First-principles data

1. SnInSbSe (R3m): r2SCAN + SOC (remark: The undoped crystal's own electrons and holes change the coefficient by 10 μV/K or more up to 10²⁰ per cm³ at 300 K, up to 10²⁰ at 600 K and up to 10²¹ at 900 K, and the second set's often at heavier doping and lower temperature too. Those values hang on the overlap, and on giving electrons and holes the same relaxation time. r2SCAN can close a real gap. HSE06 gives these bands no gap) intrinsic carrier concentration at room temperature 7.5e+19 per cm³, intrinsic carrier concentration at 600 K 8.7e+19 per cm³, intrinsic carrier concentration at 900 K 1.1e+20 per cm³
2. Zn₂Sr₂O₂TeSe (P3m1): HSE06 + SOC intrinsic carrier concentration at 900 K 9.6e+14 per cm³
3. TiZnBaSe₄ (P4/nbm): r2SCAN + SOC intrinsic carrier concentration at 900 K 1.4e+15 per cm³
4. SnAu₂BaSeS₃ (P1): HSE06 + SOC intrinsic carrier concentration at 900 K 6e+15 per cm³
5. ZrP2 (Pnma): HSE06 + SOC intrinsic carrier concentration at room temperature 5.2e+20 per cm³, intrinsic carrier concentration at 600 K 5.5e+20 per cm³, intrinsic carrier concentration at 900 K 6.1e+20 per cm³
6. Be2Si2AsP3 (C2): HSE06 + SOC intrinsic carrier concentration at 900 K 2.4e+15 per cm³
7. PdCaTe (P6₃/mmc): HSE06 + SOC intrinsic carrier concentration at room temperature 5.4e+16 per cm³, intrinsic carrier concentration at 600 K 9e+17 per cm³, intrinsic carrier concentration at 900 K 4.7e+18 per cm³
8. ZrTi2Ni4Sb4 (I-42m): r2SCAN + SOC (remark: The undoped crystal's own electrons and holes change the coefficient by 10 μV/K or more up to 10¹⁸ per cm³ at 600 K and up to 10¹⁹ at 900 K, and the second set's often at heavier doping and lower temperature too. Those values, of which some even have their sign reversed, hang on the gap, and on giving electrons and holes the same relaxation time. HSE06 gives these bands a gap of 0.92 eV) intrinsic carrier concentration at 600 K 2e+17 per cm³, intrinsic carrier concentration at 900 K 5.4e+18 per cm³
9. Y₄C₇ (P2₁/c): r2SCAN + SOC (remark: The undoped crystal's own electrons and holes change the coefficient by 10 μV/K or more up to 10¹⁹ per cm³ at 900 K, and the second set's often at heavier doping and lower temperature too. Those values hang on the gap, and on giving electrons and holes the same relaxation time. r2SCAN usually makes a gap too narrow. HSE06 gives these bands a gap of 1.19 eV) intrinsic carrier concentration at 600 K 4.1e+16 per cm³, intrinsic carrier concentration at 900 K 1.5e+18 per cm³
10. Ag₂BaGeTe₃S (P1): HSE06 + SOC intrinsic carrier concentration at room temperature 3e+13 per cm³, intrinsic carrier concentration at 600 K 4.5e+16 per cm³, intrinsic carrier concentration at 900 K 7e+17 per cm³
11. RhBiS (P2₁3): HSE06 + SOC intrinsic carrier concentration at 600 K 1.6e+17 per cm³, intrinsic carrier concentration at 900 K 3.5e+18 per cm³
12. MgB₇ (Imma): r2SCAN + SOC intrinsic carrier concentration at 900 K 8.4e+15 per cm³
13. PtSnS4 (P2/m): HSE06 + SOC intrinsic carrier concentration at 900 K 2.9e+15 per cm³
14. YbZn2Sb2 (P-3m1): r2SCAN + SOC (remark: The undoped crystal's own electrons and holes change the coefficient by 10 μV/K or more up to 10²¹ per cm³ at 300 K, up to 10²¹ at 600 K and up to 10²¹ at 900 K, and the second set's often at heavier doping and lower temperature too. Those values, of which some even have their sign reversed, hang on the overlap, and on giving electrons and holes the same relaxation time. r2SCAN can close a real gap) intrinsic carrier concentration at room temperature 7e+20 per cm³, intrinsic carrier concentration at 600 K 1.1e+21 per cm³, intrinsic carrier concentration at 900 K 1.6e+21 per cm³
15. IrInSe₃ (R3̄): r2SCAN + SOC (remark: The undoped crystal's own electrons and holes change the coefficient by 10 μV/K or more up to 10¹⁸ per cm³ at 300 K, up to 10²⁰ at 600 K and up to 10²⁰ at 900 K, and the second set's often at heavier doping and lower temperature too. Those values, of which some even have their sign reversed, hang on the gap, and on giving electrons and holes the same relaxation time. r2SCAN usually makes a gap too narrow. HSE06 gives these bands a gap of 0.73 eV) intrinsic carrier concentration at room temperature 5.9e+16 per cm³, intrinsic carrier concentration at 600 K 3.3e+18 per cm³, intrinsic carrier concentration at 900 K 1.9e+19 per cm³
16. SrBaTe₄ (P4/nbm): r2SCAN + SOC (remark: The undoped crystal's own electrons and holes change the coefficient by 10 μV/K or more up to 10¹⁸ per cm³ at 600 K and up to 10¹⁹ at 900 K, and the second set's often at heavier doping and lower temperature too. Those values hang on the gap, and on giving electrons and holes the same relaxation time. r2SCAN usually makes a gap too narrow. HSE06 gives these bands a gap of 0.94 eV) intrinsic carrier concentration at room temperature 2.7e+14 per cm³, intrinsic carrier concentration at 600 K 2.8e+17 per cm³, intrinsic carrier concentration at 900 K 3.9e+18 per cm³
17. CdCu₂GeTe₂S₂ (Fmm2): HSE06 + SOC intrinsic carrier concentration at 600 K 2.2e+16 per cm³, intrinsic carrier concentration at 900 K 5.5e+17 per cm³
18. AlCo₂Ta₂Sb (I4̄2d): r2SCAN + SOC (remark: The undoped crystal's own electrons and holes change the coefficient by 10 μV/K or more up to 10¹⁹ per cm³ at 900 K, and the second set's often at heavier doping and lower temperature too. Those values hang on the gap, and on giving electrons and holes the same relaxation time. HSE06 gives these bands a gap of 1.31 eV) intrinsic carrier concentration at 600 K 7.8e+15 per cm³, intrinsic carrier concentration at 900 K 6.4e+17 per cm³
19. Ge₂TeS (P2₁/m): r2SCAN + SOC (remark: The undoped crystal's own electrons and holes change the coefficient by 10 μV/K or more up to 10¹⁸ per cm³ at 600 K and up to 10¹⁹ at 900 K, and the second set's often at heavier doping and lower temperature too. Those values hang on the gap, and on giving electrons and holes the same relaxation time. r2SCAN usually makes a gap too narrow. HSE06 gives these bands a gap of 0.83 eV) intrinsic carrier concentration at room temperature 1.3e+14 per cm³, intrinsic carrier concentration at 600 K 1.4e+17 per cm³, intrinsic carrier concentration at 900 K 2.5e+18 per cm³
20. Cd2Ge2AsP3 (C2): r2SCAN + SOC (remark: The undoped crystal's own electrons and holes change the coefficient by 10 μV/K or more up to 10¹⁸ per cm³ at 900 K, and the second set's often at heavier doping and lower temperature too. Those values hang on the gap, and on giving electrons and holes the same relaxation time. r2SCAN usually makes a gap too narrow. HSE06 gives these bands a gap of 1.34 eV) intrinsic carrier concentration at 600 K 8.2e+14 per cm³, intrinsic carrier concentration at 900 K 4.7e+16 per cm³
21. Ba2SrIn2As4 (C2/m): HSE06 + SOC intrinsic carrier concentration at 600 K 4.7e+16 per cm³, intrinsic carrier concentration at 900 K 1e+18 per cm³
22. TaAs (I4₁md): HSE06 + SOC intrinsic carrier concentration at room temperature 2.9e+19 per cm³, intrinsic carrier concentration at 600 K 8.2e+19 per cm³, intrinsic carrier concentration at 900 K 1.6e+20 per cm³
23. IrSbS₄ (C2/m): r2SCAN + SOC (remark: The undoped crystal's own electrons and holes change the coefficient by 10 μV/K or more up to 10¹⁸ per cm³ at 900 K, and the second set's often at heavier doping and lower temperature too. Those values hang on the gap, and on giving electrons and holes the same relaxation time. r2SCAN usually makes a gap too narrow. HSE06 gives these bands a gap of 1.78 eV) intrinsic carrier concentration at 600 K 2.6e+15 per cm³, intrinsic carrier concentration at 900 K 3e+17 per cm³
24. AlHg₂CuSe₄ (I4̄): r2SCAN + SOC (remark: The undoped crystal's own electrons and holes change the coefficient by 10 μV/K or more up to 10¹⁸ per cm³ at 300 K, up to 10¹⁹ at 600 K and up to 10²⁰ at 900 K, and the second set's often at heavier doping and lower temperature too. Those values, of which some even have their sign reversed, hang on the gap, and on giving electrons and holes the same relaxation time. r2SCAN usually makes a gap too narrow. HSE06 gives these bands a gap of 0.82 eV) intrinsic carrier concentration at room temperature 1.5e+17 per cm³, intrinsic carrier concentration at 600 K 2e+18 per cm³, intrinsic carrier concentration at 900 K 7.5e+18 per cm³
25. AlGaCu₂Se₄ (I4̄): r2SCAN + SOC (remark: The undoped crystal's own electrons and holes change the coefficient by 10 μV/K or more up to 10¹⁸ per cm³ at 900 K, and the second set's often at heavier doping and lower temperature too. Those values hang on the gap, and on giving electrons and holes the same relaxation time. r2SCAN usually makes a gap too narrow. HSE06 gives these bands a gap of 1.73 eV) intrinsic carrier concentration at 600 K 1.7e+15 per cm³, intrinsic carrier concentration at 900 K 8.9e+16 per cm³
26. BaLa2TiN4 (Cmcm): r2SCAN + SOC (remark: The undoped crystal's own electrons and holes change the coefficient by 10 μV/K or more up to 10¹⁸ per cm³ at 900 K, and the second set's often at heavier doping and lower temperature too. Those values hang on the gap, and on giving electrons and holes the same relaxation time. r2SCAN usually makes a gap too narrow. HSE06 gives these bands a gap of 1.95 eV) intrinsic carrier concentration at 900 K 9.1e+16 per cm³
27. InCu₄Y (F4̄3m): HSE06 + SOC intrinsic carrier concentration at room temperature 3.2e+19 per cm³, intrinsic carrier concentration at 600 K 5.7e+19 per cm³, intrinsic carrier concentration at 900 K 9.7e+19 per cm³
28. In₂CuAgTe₄ (I4̄): HSE06 + SOC intrinsic carrier concentration at 600 K 6e+15 per cm³, intrinsic carrier concentration at 900 K 1.4e+17 per cm³
29. WGe₂ (Pnma): r2SCAN + SOC (remark: The undoped crystal's own electrons and holes change the coefficient by 10 μV/K or more up to 10²¹ per cm³ at 300 K, up to 10²¹ at 600 K and up to 10²¹ at 900 K, and the second set's often at heavier doping and lower temperature too. Those values hang on the overlap, and on giving electrons and holes the same relaxation time. HSE06 gives these bands no gap) intrinsic carrier concentration at room temperature 3.7e+20 per cm³, intrinsic carrier concentration at 600 K 4.2e+20 per cm³, intrinsic carrier concentration at 900 K 5e+20 per cm³
30. Ag3AsO4 (P-43n): r2SCAN + SOC (remark: The undoped crystal's own electrons and holes change the coefficient by 10 μV/K or more up to 10²⁰ per cm³ at 300 K, up to 10²⁰ at 600 K and up to 10²¹ at 900 K, and the second set's often at heavier doping and lower temperature too. Those values, of which some even have their sign reversed, hang on the gap, and on giving electrons and holes the same relaxation time. r2SCAN usually makes a gap too narrow. HSE06 gives these bands a gap of 1.23 eV) intrinsic carrier concentration at room temperature 5.3e+18 per cm³, intrinsic carrier concentration at 600 K 2.9e+19 per cm³, intrinsic carrier concentration at 900 K 6.9e+19 per cm³
31. AlSiSe (R3̄m): r2SCAN + SOC intrinsic carrier concentration at 900 K 2e+16 per cm³
32. SnZn₂SiAs₄ (I4̄): r2SCAN + SOC (remark: The undoped crystal's own electrons and holes change the coefficient by 10 μV/K or more up to 10¹⁸ per cm³ at 900 K, and the second set's often at heavier doping and lower temperature too. Those values hang on the gap, and on giving electrons and holes the same relaxation time. r2SCAN usually makes a gap too narrow. HSE06 gives these bands a gap of 1.31 eV) intrinsic carrier concentration at 600 K 1.9e+15 per cm³, intrinsic carrier concentration at 900 K 1e+17 per cm³